First-principles data

Task: estimate the G0W0@r2SCAN + r2SCAN+rVV10 relaxation energies result for substitutional platinum on the indium site in ZB indium(III) phosphide (remark: spin-orbit coupling matters here, and is left out; less sure for a partly filled d or f shell; a doubtful quasiparticle; not converged with the cell's size; not checked against measurements).
Answer: transition level above valence band (0/-1) 0.95 eV